Benchmark for CaSnO3 (Pnma)

Lattice thermal conductivity at 300 K. Calculations give 6.9 W/(m K) with Boltzmann equation in PET-MAD, on a structure that the potential relaxed and DFT didn't, by the Boltzmann equation in a learned potential. Measurements give 0.0302 W/(cm K), or 3.02 W/(m K) (thermal conductivity, ceramic, 317.9 K, sample density 5.08 g/cm3, water absorption 0.57%, longitudinal heat flow), 0.03 W/(cm K), or 3 W/(m K) (thermal conductivity, 337.4 K, specimen density 5.08 g/cm3, 0.57% water absorption, second run) and 0.0333 W/(cm K), or 3.33 W/(m K) (thermal conductivity, 338.6 K, specimen density 5.08 g/cm3, 0.57% water absorption).